Calculated properties

Q: What does PBEsol give for Rh2CoIn (#139)?
A: The lowest optical phonon frequency at Γ (imaginary shown as negative) is 149.0 cm^-1.

Q: What does HSE06 give for Ba3Sr3Pb2SbGe3 (#5)?
A: The V/N is 34.9 Å³/atom.